DFT results

crystal; space group; case; theory; remark; result
W2MoCrN4; P3m1; -; PET-OMat-S (machine-learned potential); -; lowest ω_opt(Γ) (< 0 if imaginary) 46.07 cm^-1
Ga2AlB3N6; R3; at 6 GPa; rev-vdW-DF2; -; me* 0.34 m0
FeCoNi; P3m1; -; MEAM (force field); without LO-TO splitting; top zone-centre optical mode 279 cm^-1
Pb2Sn4S3Se3; P2/m; +0.8% biaxial strain in the (001) plane; DFT-PBEsol; -; "strain-induced change in total energy 0.775 meV atom⁻¹; average in-plane stress (σxx + σyy)/2 (tensile > 0) 0.628 GPa"
VMoSe3Te; -; sheet; WC; -; average DOS within approximately ±0.2 eV of the Fermi level 0.710 states/eV per atom
cubic perovskite CsCdF3; Pm-3m; (001) plane strained biaxially by +1%; DFT-r2SCAN; -; lowest ω_opt(Γ) (< 0 if imaginary) 80.50 cm^-1
K2NaAsCl6; Fm-3m; at 4 GPa; r2SCAN+D3(BJ); -; volume 23.8 A^3/atom
Li6InAuS4; R-3; -; DFT-PBEsol; -; volume 18.0 A^3/atom